DFT results

As2Se3 [C2/m, monoclinic], (401) face by r²SCAN+rVV10 → surface energy 0.22 J/m²
Li4Fe2TeO8 [Pbam] by r²SCAN+U → volume 10.3 Å³ per atom
Mg-Zr-Zn compound Mg6Zr2Zn [I4/mmm, tetragonal] by r²SCAN+rVV10 → volume 21.2 Å³ per atom
NaMgPb [P4/nmm] by r²SCAN → magnetic moment 0.00 μB per atom